{"compound": "Al8Co", "space_group": "I4/mmm", "method": "EAM (force field)", "softest optical mode frequency at q = 0 (negative if unstable) [cm-1]": 139.1}
{"compound": "GeSiO4", "space_group": "Cmmm", "method": "QSGW", "calculated direct band gap [eV]": 7.235}